TiZrSe4 (space group P2/m, No. 10), +3% biaxial strain in the (100) plane by rVV10 => lowest q = 0 optical phonon frequency ν_opt (minus sign if imaginary) -73.42 1/cm